{"formula": "monoclinic Sc9Al2InN12", "sg": "C2/m, no. 12", "xc": "PET-OMat-S+D3(BJ) (machine-learned potential)", "ΔH_f [eV atom⁻¹]": -1.78}
{"formula": "Ga6Se5S", "case": "two-dimensional (2D) nanosheet", "xc": "PBE+D3(BJ)", "remark": "doubtful", "ionization energy [eV]": 5.63}